We ran r²SCAN on orthorhombic Al₃PAs₂ [Imm2] and found that its directional harmonic mean hole mass ⟨1/m_h*⟩⁻¹ is 0.299 mₑ.

When rhombohedral ScAlO₃ [R3c] is calculated with r²SCAN, the directional harmonic mean hole mass ⟨1/m_h*⟩⁻¹ is 1.140 mₑ and the largest normal-mode wavenumber at the simulation cell's Brillouin-zone center is 719.4 cm^-1.

We ran r²SCAN on Cd4Mg3Se2Te5 [R3m] and found that its directional harmonic mean hole mass ⟨1/m_h*⟩⁻¹ is 0.370 mₑ.

When orthorhombic Ba₂MgO₃ [Immm] is calculated with r²SCAN+D4 (remark: doubtful), the directional harmonic mean hole mass ⟨1/m_h*⟩⁻¹ is 1.607 mₑ.

When monoclinic SiN₃Cl [P2₁/m] is calculated with GGA-PBEsol, the directional harmonic mean hole mass ⟨1/m_h*⟩⁻¹ is 1.339 mₑ, the Voigt–Reuss–Hill shear modulus is 3.49 GPa, the isotropic Young's modulus in the Voigt–Reuss–Hill (VRH) scheme is 8.83 GPa, the isotropic Poisson ratio (VRH) is 0.264 and the longitudinal wave speed c_L in a polycrystal is 2.431 km/s.

We ran TASK on cubic Na₃AsSe₄ [I4̄3m] and found that its directional harmonic mean hole mass ⟨1/m_h*⟩⁻¹ is 0.865 mₑ.

We ran mBEEF on monoclinic Sn₄Se₅S₃ [Cm] (remark: doubtful) and found that its directional harmonic mean hole mass ⟨1/m_h*⟩⁻¹ is 0.835 mₑ.

When rhombohedral BaVF₆ [R3̄m] is calculated with r²SCAN (remark: doubtful), the directional harmonic mean hole mass ⟨1/m_h*⟩⁻¹ is 8.397 mₑ.

We ran GGA-PBEsol on rhombohedral RbBiSe₂ [R3̄m] (remark: doubtful) and found that its directional harmonic mean hole mass ⟨1/m_h*⟩⁻¹ is 0.731 mₑ.

We ran HSE06 on tetragonal SrVNO₂ [P4mm] (remark: doubtful) and found that its directional harmonic mean hole mass ⟨1/m_h*⟩⁻¹ is 1.336 mₑ.

We ran GGA-PBEsol on cubic Ti₄Ni₃PtGe₄ [P4̄3m] and found that its directional harmonic mean hole mass ⟨1/m_h*⟩⁻¹ is 0.787 mₑ, its Voigt–Reuss–Hill shear modulus is 81.10 GPa, its isotropic Young's modulus in the Voigt–Reuss–Hill (VRH) scheme is 208.3 GPa, its largest normal-mode wavenumber at the simulation cell's Brillouin-zone center is 311.5 cm^-1, its enthalpy of mixing ΔH_mix from the F4̄3m end members TiPtGe and TiNiGe is 18.04 meV atom⁻¹ and its isotropic Poisson ratio (VRH) is 0.284.

When orthorhombic Sr₂CdSe₃ [Immm] is calculated with GGA-PBEsol, the directional harmonic mean hole mass ⟨1/m_h*⟩⁻¹ is 0.541 mₑ, the Voigt–Reuss–Hill shear modulus is 23.32 GPa, the isotropic Young's modulus in the Voigt–Reuss–Hill (VRH) scheme is 60.60 GPa, the isotropic Poisson ratio (VRH) is 0.300 and the longitudinal wave speed c_L in a polycrystal is 3.913 km/s.

We ran HLE17 on Cs2VOF5 [I4mm] (remark: doubtful) and found that its directional harmonic mean hole mass ⟨1/m_h*⟩⁻¹ is 8.174 mₑ.

We ran PBEsol+D3(BJ) on monoclinic SnBr₂I₂ [C2/c] (remark: doubtful) and found that its directional harmonic mean hole mass ⟨1/m_h*⟩⁻¹ is 0.662 mₑ.

We ran optPBE-vdW on NaAuICl [R3m] and found that its directional harmonic mean hole mass ⟨1/m_h*⟩⁻¹ is 1.174 mₑ.

When tetragonal Ba₃SiSe₅ [I4/mcm] is calculated with r²SCAN+D3(BJ), the directional harmonic mean hole mass ⟨1/m_h*⟩⁻¹ is 0.554 mₑ.

We ran r²SCAN on kesterite Ag₂ZnSiS₄ and found that its directional harmonic mean hole mass ⟨1/m_h*⟩⁻¹ is 0.953 mₑ.

We ran GGA-PBEsol on triclinic Sr₂B₂S₅ [P1] and found that its directional harmonic mean hole mass ⟨1/m_h*⟩⁻¹ is 0.940 mₑ, its Voigt–Reuss–Hill shear modulus is 11.86 GPa, its isotropic Young's modulus in the Voigt–Reuss–Hill (VRH) scheme is 30.75 GPa, its isotropic Poisson ratio (VRH) is 0.296, its longitudinal wave speed c_L in a polycrystal is 3.918 km/s and its aggregate shear-wave velocity V_S is 2.108 km/s.

When TeSnO4 [P213] is calculated with r²SCAN+rVV10 (remark: doubtful), the directional harmonic mean hole mass ⟨1/m_h*⟩⁻¹ is 3.517 mₑ.

We ran LDA on orthorhombic BaMgSe₂ [Cmcm] and found that its directional harmonic mean hole mass ⟨1/m_h*⟩⁻¹ is 0.478 mₑ.

When tetragonal Sr₅Bi₂O₂ [P4/mmm] is calculated with r²SCAN, the directional harmonic mean hole mass ⟨1/m_h*⟩⁻¹ is 0.222 mₑ.

When monoclinic AgZnInS₃ [Cm] is calculated with r²SCAN+D4 (remark: doubtful), the directional harmonic mean hole mass ⟨1/m_h*⟩⁻¹ is 1.095 mₑ.

When monoclinic MgTl₂Cl₄ [C2/m] is calculated with r²SCAN, the directional harmonic mean hole mass ⟨1/m_h*⟩⁻¹ is 1.022 mₑ.

We ran r²SCAN on orthorhombic NaCd₂GaSe₄ [Pmn2₁] and found that its directional harmonic mean hole mass ⟨1/m_h*⟩⁻¹ is 0.457 mₑ and its largest normal-mode wavenumber at the simulation cell's Brillouin-zone center is 254.7 cm^-1.

We ran HISS on tetragonal AgMg₂InO₄ [I4̄2m] (remark: doubtful) and found that its directional harmonic mean hole mass ⟨1/m_h*⟩⁻¹ is 1.923 mₑ.

We ran BEEF-vdW on ScAlWO6 [P-31c] and found that its directional harmonic mean hole mass ⟨1/m_h*⟩⁻¹ is 2.213 mₑ, its Voigt–Reuss–Hill shear modulus is 87.72 GPa, its isotropic Young's modulus in the Voigt–Reuss–Hill (VRH) scheme is 223.8 GPa, its elastic stiffness constant C11 is 331.2 GPa and its elastic stiffness constant C12 is 133.3 GPa.

When cubic GaB₃N₄ [P4̄3m] is calculated with GGA-PBEsol, the directional harmonic mean hole mass ⟨1/m_h*⟩⁻¹ is 0.681 mₑ, the Voigt–Reuss–Hill shear modulus is 239.9 GPa, the isotropic Young's modulus in the Voigt–Reuss–Hill (VRH) scheme is 574.3 GPa, the largest normal-mode wavenumber at the simulation cell's Brillouin-zone center is 1012 cm^-1, the enthalpy of mixing ΔH_mix from the F4̄3m end members BN and GaN is 327.6 meV atom⁻¹ and the isotropic Poisson ratio (VRH) is 0.197.

When trigonal CsScSe₂ [P3̄m1] is calculated with GGA-PBEsol, the directional harmonic mean hole mass ⟨1/m_h*⟩⁻¹ is 0.368 mₑ, the Voigt–Reuss–Hill shear modulus is 24.11 GPa, the isotropic Young's modulus in the Voigt–Reuss–Hill (VRH) scheme is 60.67 GPa, the elastic stiffness constant C11 is 71.57 GPa and the elastic stiffness constant C12 is 23.82 GPa.

When cubic perovskite KZnF₃ is calculated with LDA (remark: doubtful), the directional harmonic mean hole mass ⟨1/m_h*⟩⁻¹ is 1.044 mₑ.

When SrCO3 [Imm2] is calculated with rSCAN (remark: doubtful), the directional harmonic mean hole mass ⟨1/m_h*⟩⁻¹ is 3.665 mₑ.

We ran GGA-PBEsol on cubic MgTiRhTl [F4̄3m] and found that its directional harmonic mean hole mass ⟨1/m_h*⟩⁻¹ is 0.858 mₑ, its Voigt–Reuss–Hill shear modulus is 20.33 GPa, its isotropic Young's modulus in the Voigt–Reuss–Hill (VRH) scheme is 57.92 GPa, its elastic stiffness constant C11 is 133.6 GPa and its elastic stiffness constant C12 is 124.8 GPa.

When Sc2Se3 [R-3m] is calculated with r²SCAN+D3(BJ), the directional harmonic mean hole mass ⟨1/m_h*⟩⁻¹ is 0.733 mₑ.